## Ga1 Sb3 Ta2 [P-4m2]
r2SCAN meta-GGA results
mass density: 10.83 g/cm³
formation energy with respect to competing phases: 91 meV per atom
crystal binding energy relative to isolated atoms: 4.53 eV/atom
N(E_F): 0.30 per eV per atom

## Ag7 Br3 Te2 (111) surface [Cmc2₁]
r2SCAN meta-GGA results
remark: perhaps lowered by a distortion
surface energy γ: 0.17 J/m2

## Cd2ZnS3 [Cmc21]
r2SCAN+rVV10 results
incompressibility: 69 GPa

## Ga1 Ge1 Se1 [R-3m]
HSE06 with spin-orbit coupling where it matters, at 300 K results
m*_DOS,e (HSE06): 0.12 m₀

## Cu2MgIn2S5 [C2221]
r2SCAN meta-GGA results
mass density: 4.18 g/cm³
formation energy with respect to competing phases: 12 meV per atom
crystal binding energy relative to isolated atoms: 3.74 eV/atom

## AlTi3N4 [Pm-3m]
isotropic Eliashberg theory in r2SCAN results
T_c from the isotropic Eliashberg equations using r2SCAN with any SOC correction applied: 9.7 K

## O5 Sc1 Ti2 (10-1) surface [C2/c]
r2SCAN meta-GGA results
vacuum work function: 4.11 eV

## O12 Sb4 Sn1 (101) surface [Pbcn]
r2SCAN meta-GGA results
remark: perhaps lowered by a distortion
surface energy γ: 1.01 J/m2